{"formula": "Sc2HfGe2", "sg": "P4/mbm", "case": "(100) surface, 14.2 Å film", "xc": "r²SCAN", "surface energy [J/m²]": 1.94}
{"formula": "Ca₃Mg₄", "sg": "P6₃/m", "case": "(0001) surface, 8.2-Å-thick slab", "xc": "TM", "remark": "doubtful: it includes the strain energy of another functional's geometry", "surface energy [J/m²]": 0.68}
{"formula": "MnFe₂F₈", "sg": "I4̄2m", "case": "(101) surface, 8.7-Å-thick slab", "xc": "GGA-PBEsol", "remark": "not the ground state", "surface energy [J/m²]": 0.31}
{"formula": "R-Nb₂O₅", "case": "(010) surface, 3.8-Å-thick slab", "xc": "GGA-PBEsol", "surface energy [J/m²]": 0.59}
{"formula": "BaMgAu2Zn", "sg": "I-4m2", "case": "(100) surface, 8.7 Å film", "xc": "r²SCAN+SOC", "remark": "doubtful: it includes the strain energy of another functional's geometry", "surface energy [J/m²]": 0.81}
{"formula": "Mn₃Si", "sg": "Fm3̄m", "case": "(110) surface, 7.9-Å-thick slab", "xc": "GGA-PBEsol", "surface energy [J/m²]": 3.03}
{"formula": "WV₂IrO₈", "sg": "Imm2", "case": "(010) surface, 9.9-Å-thick slab", "xc": "GGA-PBEsol", "surface energy [J/m²]": 0.85}
{"formula": "SrMn2F6", "sg": "C2/m", "case": "(010) surface, 8.1 Å film", "xc": "GGA-PBEsol", "remark": "not the ground state", "surface energy [J/m²]": 0.38}
{"formula": "SrTe", "sg": "P63/mmc", "case": "(10-10) surface, 8.0 Å film", "xc": "HSE", "surface energy [J/m²]": 0.44}
{"formula": "SrCuInSe₃", "sg": "P2₁/m", "case": "(001) surface, 17.0-Å-thick slab", "xc": "GGA-PBEsol", "surface energy [J/m²]": 0.39}
{"formula": "MgLaAgIn", "sg": "F-43m", "case": "(110) surface, 12.9 Å film", "xc": "PET-MAD-S 1.6 (machine-learned potential)", "surface energy [J/m²]": 0.80}
{"formula": "AgCuO₂", "sg": "P2₁/c", "case": "(001) surface, 12.0-Å-thick slab", "xc": "LDA", "remark": "doubtful: it includes the strain energy of another functional's geometry", "surface energy [J/m²]": 0.95}